Within r2SCAN with half a core hole, an O atom (neighbours Ga at 1.86 Å (which has 4 O), Ga at 1.93 Å (5 O), In at 2.28 Å (6 O), In at 2.37 Å (6 O)) in amorphous In-Ga-Zn oxide (In:Ga:Zn = 3:2:1) (defect-free, quenched sample 8, 1 eV broadening, energy scale calibrated to ZnO's measured peak) (remark: not checked against measurements; a learned potential made the glass) is found to have an absolute height of the 1st of 3 peaks in the oxygen K-edge absorption spectrum of 1.17 Mb, a σ_abs at O K-edge peak 2 of 3 of 1.02 Mb and an oxygen K-edge X-ray absorption cross section at peak 3 of 3 of 1.05 Mb.

An O atom (neighbours Ga at 1.81 Å (which has 4 O), Ga at 1.82 Å (4 O), Ga at 1.92 Å (3 O); 3.01 Å from the defect) at an O vacancy (charge 0; the missing O was bonded to 3 Ga; nearest metals Ga at 1.6 Å, Ga at 1.6 Å, Ga at 2.7 Å, Ga at 3.1 Å and Ga at 3.6 Å) in amorphous Ga2O3 (1 eV broadening, energy scale calibrated to ZnO's measured peak) was studied in r2SCAN with a full core hole (remark: not checked against measurements; a learned potential made the glass), where its absolute height of the 1st of 2 peaks in the oxygen K-edge absorption spectrum equals 1.39 Mb and its σ_abs at O K-edge peak 2 of 2 equals 0.36 Mb.

An O atom (neighbours In at 2.14 Å (which has 5 O), In at 2.17 Å (6 O), In at 2.19 Å (5 O), In at 2.25 Å (5 O); 2.91 Å from the defect) at an O vacancy (charge +2; the missing O was bonded to 2 In and 2 Zn; nearest metals Zn at 2.0 Å, In at 2.2 Å, Zn at 2.3 Å, In at 2.4 Å and In at 3.6 Å) in amorphous In-Zn oxide (In:Zn = 2:1) (1 eV broadening, energy scale calibrated to ZnO's measured peak) was studied in LAK with a full core hole on r2SCAN geometries (remark: not checked against measurements; a learned potential made the glass; includes a lasting rearrangement of the glass), where its absolute height of the 1st of 4 peaks in the oxygen K-edge absorption spectrum equals 1.10 Mb, its σ_abs at O K-edge peak 2 of 4 equals 0.65 Mb, its oxygen K-edge X-ray absorption cross section at peak 3 of 4 equals 0.57 Mb and its cross section at the 4th of 4 maxima in the O K-edge XANES equals 0.40 Mb.

An O atom (of a hydroxyl; neighbours Ga at 2.04 Å (which has 5 O), Zn at 2.16 Å (5 O), In at 2.18 Å (6 O); H at 1.001 Å; 1.0 Å from the defect) at interstitial H (charge +1; as a hydroxyl; nearest metals Zn at 2.3 Å, Ga at 2.4 Å, Zn at 2.4 Å, In at 2.6 Å and Zn at 2.7 Å) in amorphous InGaZnO4 (cooled at 3 K/ps) (1 eV broadening, energy scale calibrated to ZnO's measured peak) was studied in r2SCAN with half a core hole (remark: not checked against measurements; a learned potential made the glass), where its absolute height of the 1st of 3 peaks in the oxygen K-edge absorption spectrum equals 0.85 Mb, its σ_abs at O K-edge peak 2 of 3 equals 1.36 Mb and its oxygen K-edge X-ray absorption cross section at peak 3 of 3 equals 1.29 Mb.

An O atom (neighbours Ga at 1.88 Å (which has 4 O), Ga at 1.90 Å (4 O), Ga at 1.91 Å (4 O); 2.08 Å from the defect) at an O vacancy (charge +2; the missing O was bonded to 3 Ga; nearest metals Ga at 2.0 Å, Ga at 2.1 Å, Ga at 2.2 Å, In at 3.2 Å and Ga at 3.7 Å) in amorphous In-Ga oxide (In:Ga = 1:2) (1 eV broadening, energy scale calibrated to ZnO's measured peak) was studied in r2SCAN with a full core hole (remark: not checked against measurements; a learned potential made the glass; includes a lasting rearrangement of the glass), where its absolute height of the 1st of 3 peaks in the oxygen K-edge absorption spectrum equals 1.24 Mb, its σ_abs at O K-edge peak 2 of 3 equals 1.09 Mb and its oxygen K-edge X-ray absorption cross section at peak 3 of 3 equals 0.44 Mb.

Within LAK with a full core hole on r2SCAN geometries, an O atom (neighbours Ga at 1.82 Å (which has 4 O), Ga at 1.88 Å (4 O), Ga at 2.04 Å (4 O); 2.3 Å from the defect) at an O vacancy (charge 0; the missing O was bonded to 3 Ga; nearest metals Ga at 1.5 Å, Ga at 1.6 Å, Ga at 2.2 Å, Ga at 3.5 Å and Ga at 3.9 Å) in amorphous In-Ga oxide (In:Ga = 1:5) (1 eV broadening, energy scale calibrated to ZnO's measured peak) (remark: not checked against measurements; a learned potential made the glass) is found to have an absolute height of the 1st of 4 peaks in the oxygen K-edge absorption spectrum of 1.02 Mb, a σ_abs at O K-edge peak 2 of 4 of 0.97 Mb, an oxygen K-edge X-ray absorption cross section at peak 3 of 4 of 0.76 Mb and a cross section at the 4th of 4 maxima in the O K-edge XANES of 0.36 Mb.

An O atom (neighbours Ga at 1.90 Å (which has 4 O), Zn at 1.99 Å (5 O), Ga at 2.00 Å (3 O); 2.53 Å from the defect) at an O vacancy (charge 0; the missing O was bonded to 3 Ga; nearest metals Ga at 2.2 Å, Ga at 2.3 Å, Ga at 2.3 Å, Zn at 2.8 Å and Ga at 3.1 Å) in a-In–Ga–Zn–O with cation ratio In:Ga:Zn = 1:4:1 (spectrum broadened by 1 eV, photon energies calibrated using the experimental ZnO peak) was studied in r2SCAN with half a core hole (remark: not checked against measurements; a learned potential made the glass; includes a lasting rearrangement of the glass), where its absolute height of the 1st of 2 peaks in the oxygen K-edge absorption spectrum equals 1.46 Mb and its σ_abs at O K-edge peak 2 of 2 equals 0.77 Mb.

Within LAK with a full core hole on r2SCAN geometries, an O atom (neighbours Ga at 1.80 Å (which has 4 O), Ga at 1.83 Å (4 O), Zn at 1.96 Å (4 O)) in amorphous Ga-Zn mixed oxide with a molar Ga-to-Zn ratio of 1:2 (quenched structure 7, no defects, broadening of 1 eV, energy axis shifted so the ZnO peak matches experiment) (remark: not checked against measurements; a learned potential made the glass) is found to have an absolute height of the 1st of 2 peaks in the oxygen K-edge absorption spectrum of 1.15 Mb and a σ_abs at O K-edge peak 2 of 2 of 0.43 Mb.

An O atom (neighbours In at 2.06 Å (which has 5 O), In at 2.09 Å (6 O), In at 2.09 Å (6 O); 2.95 Å from the defect) at an O vacancy (charge 0; the missing O was bonded to 4 In; nearest metals In at 1.7 Å, In at 2.0 Å, In at 2.5 Å, In at 2.9 Å and Zn at 3.7 Å) in amorphous In-Ga-Zn oxide (In:Ga:Zn = 10:1:1) (1 eV broadening, energy scale calibrated to ZnO's measured peak) was studied in LAK with a full core hole on r2SCAN geometries (remark: not checked against measurements; a learned potential made the glass), where its absolute height of the 1st of 3 peaks in the oxygen K-edge absorption spectrum equals 0.88 Mb, its σ_abs at O K-edge peak 2 of 3 equals 0.81 Mb and its oxygen K-edge X-ray absorption cross section at peak 3 of 3 equals 0.45 Mb.

An O atom (of a hydroxyl; neighbours In at 2.28 Å (which has 6 O), In at 2.41 Å (6 O), In at 2.48 Å (6 O); H at 0.965 Å; 0.97 Å from the defect) at interstitial H (charge +1; as a hydroxyl; nearest metals In at 2.7 Å, Zn at 2.7 Å, Zn at 2.8 Å, In at 2.8 Å and In at 2.9 Å) in a-In–Ga–Zn–O with cation ratio In:Ga:Zn = 4:1:1 (spectrum broadened by 1 eV, photon energies calibrated using the experimental ZnO peak) was studied in r2SCAN with a full core hole (remark: not checked against measurements; a learned potential made the glass), where its absolute height of the 1st of 3 peaks in the oxygen K-edge absorption spectrum equals 1.24 Mb, its σ_abs at O K-edge peak 2 of 3 equals 1.20 Mb and its oxygen K-edge X-ray absorption cross section at peak 3 of 3 equals 0.44 Mb.

Within r2SCAN with half a core hole, an O atom (neighbours Ga at 1.82 Å (which has 4 O), Ga at 1.84 Å (4 O), Ga at 1.99 Å (5 O)) in amorphous Ga-Zn mixed oxide with a molar Ga-to-Zn ratio of 2:1 (quenched structure 3, no defects, broadening of 1 eV, energy axis shifted so the ZnO peak matches experiment) (remark: not checked against measurements; a learned potential made the glass) is found to have an absolute height of the 1st of 2 peaks in the oxygen K-edge absorption spectrum of 1.26 Mb and a σ_abs at O K-edge peak 2 of 2 of 0.74 Mb.

An O atom (neighbours Ga at 1.85 Å (which has 4 O), Ga at 1.87 Å (4 O), In at 2.12 Å (5 O); 2.42 Å from the defect) at an O vacancy (charge +2; the missing O was bonded to 2 In and 1 Ga; nearest metals Ga at 2.1 Å, In at 2.2 Å, In at 2.3 Å, In at 3.2 Å and Zn at 3.3 Å) in a-In–Ga–Zn–O with cation ratio In:Ga:Zn = 3:1:1 (spectrum broadened by 1 eV, photon energies calibrated using the experimental ZnO peak) was studied in r2SCAN with half a core hole (remark: not checked against measurements; a learned potential made the glass; includes a lasting rearrangement of the glass), where its height of the only peak in the O K-edge absorption cross-section equals 1.21 Mb.

An O atom (neighbours Ga at 1.83 Å (which has 4 O), Zn at 2.00 Å (4 O), Zn at 2.01 Å (4 O), Zn at 2.30 Å (5 O)) in amorphous Ga-Zn oxide (Ga:Zn = 1:5) (defect-free, quenched sample 1, 1 eV broadening, energy scale calibrated to ZnO's measured peak) was studied in LAK with a full core hole on r2SCAN geometries (remark: not checked against measurements; a learned potential made the glass), where its absolute height of the 1st of 2 peaks in the oxygen K-edge absorption spectrum equals 1.06 Mb and its σ_abs at O K-edge peak 2 of 2 equals 0.75 Mb.

An O atom (neighbours Zn at 1.96 Å (which has 4 O), Zn at 1.97 Å (4 O), Zn at 2.09 Å (5 O), In at 2.10 Å (5 O)) in amorphous In-Zn mixed oxide with a molar In-to-Zn ratio of 1:5 (quenched structure 4, no defects, broadening of 1 eV, energy axis shifted so the ZnO peak matches experiment) was studied in LAK with a full core hole on r2SCAN geometries (remark: not checked against measurements; a learned potential made the glass), where its absolute height of the 1st of 4 peaks in the oxygen K-edge absorption spectrum equals 0.99 Mb, its σ_abs at O K-edge peak 2 of 4 equals 0.61 Mb, its oxygen K-edge X-ray absorption cross section at peak 3 of 4 equals 0.73 Mb and its cross section at the 4th of 4 maxima in the O K-edge XANES equals 0.41 Mb.

An O atom (neighbours Ga at 1.86 Å (which has 4 O), Ga at 1.88 Å (4 O), Zn at 1.90 Å (4 O)) in a-In–Ga–Zn–O with cation ratio In:Ga:Zn = 1:3:6 (quenched structure 5, no defects, broadening of 1 eV, energy axis shifted so the ZnO peak matches experiment) was studied in r2SCAN with a full core hole (remark: not checked against measurements; a learned potential made the glass), where its absolute height of the 1st of 2 peaks in the oxygen K-edge absorption spectrum equals 1.21 Mb and its σ_abs at O K-edge peak 2 of 2 equals 0.39 Mb.

An O atom (neighbours Ga at 1.92 Å (which has 3 O), In at 2.15 Å (5 O), In at 2.23 Å (6 O), In at 2.39 Å (6 O); 3.2 Å from the defect) at an O vacancy (charge 0; the missing O was bonded to 1 In, 1 Ga and 1 Zn; nearest metals Ga at 1.5 Å, In at 1.9 Å, Zn at 2.5 Å, Ga at 3.4 Å and Zn at 3.5 Å) in amorphous In-Ga-Zn oxide (In:Ga:Zn = 2:1:1) (1 eV broadening, energy scale calibrated to ZnO's measured peak) was studied in r2SCAN with a full core hole (remark: not checked against measurements; a learned potential made the glass), where its absolute height of the 1st of 3 peaks in the oxygen K-edge absorption spectrum equals 0.84 Mb, its σ_abs at O K-edge peak 2 of 3 equals 1.14 Mb and its oxygen K-edge X-ray absorption cross section at peak 3 of 3 equals 0.34 Mb.

An O atom (neighbours Zn at 1.95 Å (which has 4 O), Zn at 1.97 Å (4 O), Zn at 2.08 Å (5 O), Zn at 2.12 Å (5 O)) in amorphous In-Zn oxide (In:Zn = 1:3) (defect-free, quenched sample 7, rearranged to a lower form, 1 eV broadening, energy scale calibrated to ZnO's measured peak) was studied in r2SCAN with half a core hole (remark: not checked against measurements; a learned potential made the glass), where its absolute height of the 1st of 2 peaks in the oxygen K-edge absorption spectrum equals 1.03 Mb and its σ_abs at O K-edge peak 2 of 2 equals 0.79 Mb.

An O atom (neighbours Ga at 1.84 Å (which has 4 O), Zn at 1.90 Å (4 O), Zn at 1.96 Å (4 O)) in amorphous Ga-Zn mixed oxide with a molar Ga-to-Zn ratio of 1:1 (quenched structure 5, no defects, broadening of 1 eV, energy axis shifted so the ZnO peak matches experiment) was studied in r2SCAN with half a core hole (remark: not checked against measurements; a learned potential made the glass), where its absolute height of the 1st of 3 peaks in the oxygen K-edge absorption spectrum equals 1.15 Mb, its σ_abs at O K-edge peak 2 of 3 equals 1.28 Mb and its oxygen K-edge X-ray absorption cross section at peak 3 of 3 equals 0.51 Mb.